Calculated properties

PBEsol+DMFT gives a (001)-oriented surface of Co3 Fe4 in I4/mmm (9.8 Å thick film) a largest long-lived d-shell local moment in the paramagnetic state of 2.794 Bohr magnetons and a maximum instantaneous local moment of a d shell of 2.920 Bohr magnetons.
r2SCAN-L gives Cr2 Rh3 in I4/mmm a density of states N(E) averaged over approximately E_F ± 0.2 eV of 0.995 states/eV per atom.
DFT (r2SCAN) predicts that the (010) surface of NaAlAsO4F in C2/c (8.5 Å film) has a VBM depth below vacuum of 4.54 eV.
DFT (PBEsol) predicts that Bi5 O12 Sc2 Y1 in P1 has a CBM effective mass of 1.38 m_e.
hybrid DFT (HSE06) gives the (10-10) surface of CsKNaP in P-3m1 (13.5 Å film) a surface energy σ of 0.38 J/m^2.
rev-vdW-DF2 predicts that a (100)-oriented surface of Al1 Au2 Ca1 Ga1 in P4/nmm (4.3 Å thick film) has a calculated electronic band gap of 0.00 eV.
optB88-vdW predicts that a neutral Sn vacancy (site 1 of 4) in SnSi2 in Pm (24-atom cell, Sn-rich) has a formation enthalpy of 1.65 eV.
r2SCAN+D3(BJ) predicts that vanadium at the platinum position (site 1 of 3) in Pt3 Se6 Ta1 Te2 in P3m1 (sublattice concentration 1/9) has a maximum site-projected spin moment of 1.816 Bohr magnetons.
hybrid DFT (HSE06) predicts that the (010) surface of LaSb2 in P21/c (14.5 Å film) (remark: doubtful) has a work function φ of 3.67 eV.
DFT (PBEsol) gives the (10-10) surface of Mg3Y3CuZn2 in P-62m (12.8 Å film) a work function φ of 3.17 eV.
DFT (r2SCAN) predicts that Sc8 Si1 in I4/mmm has an E_f of -0.11 eV per atom.
DFT (r2SCAN) predicts that a (110)-oriented surface of Fe1 Nb2 Pd1 in P4/mmm (7.9 Å thick film) has a density of states N(E) averaged over approximately E_F ± 0.2 eV of 0.812 states/eV per atom.